First-principles data

With RPBE, we obtain for a substitutional Sc impurity in Ni a local moment on the solute of -0.2 μB and a change in the total moment from the defect of -3.0 μB.